Simulation summary

Al2MgSiSb4 in I-4, no. 82
functional: r2SCAN+rVV10
shear modulus G: 27 GPa
Young's modulus (Y): 69 GPa

PdAg in R-3m
functional: r2SCAN
shear modulus G: 46 GPa
Young's modulus (Y): 125 GPa

Al4HfC4 in P-3m1, no. 164
functional: r2SCAN
shear modulus G: 141 GPa
Young's modulus (Y): 339 GPa

MoScGe in P-62m, no. 189
functional: r2SCAN
shear modulus G: 72 GPa
Young's modulus (Y): 184 GPa

platinum diarsenide in Pa-3, no. 205
functional: r2SCAN+rVV10
shear modulus G: 101 GPa
Young's modulus (Y): 251 GPa

tungsten trioxide in P1, no. 1
functional: r2SCAN
shear modulus G: 22 GPa
Young's modulus (Y): 56 GPa

germanium monosulfide in Pmc21, no. 26
functional: r2SCAN+rVV10
shear modulus G: 26 GPa
Young's modulus (Y): 62 GPa

HgAuPd6 in C2/m, no. 12
functional: r2SCAN
shear modulus G: 43 GPa
Young's modulus (Y): 120 GPa

Cd2GeAs4 in Pnma, no. 62
functional: r2SCAN
shear modulus G: 22 GPa
Young's modulus (Y): 58 GPa

scheelite SrWO4 in I41/a
functional: r2SCAN
shear modulus G: 35 GPa
Young's modulus (Y): 92 GPa

Ni6Ag3Cd2In13 in P3m1
functional: r2SCAN
shear modulus G: 35 GPa
Young's modulus (Y): 92 GPa

cobalt(III) oxide in Fddd, no. 70
functional: r2SCAN+U
shear modulus G: 122 GPa
Young's modulus (Y): 301 GPa